Calculated properties

r2SCAN+rVV10 predicts that an inhibitor layer of aniline (bound by aniline → C6H6N* + H*, opening a bond of the surface) on Si₃N₄ (amorphous, 4.3 F and 4.3 NH per nm² of surface) (inhibitor coverage 0.9 nm⁻² (molecules), 1.16 nm² cell) (remark: one patch of a glass that a learned potential made; the slab has a lower form; this layer may not form) has a highest occupied state of the slab referenced to the vacuum level of -5.80 eV and a vacuum-referenced conduction band minimum (CBM) of the slab of -1.62 eV.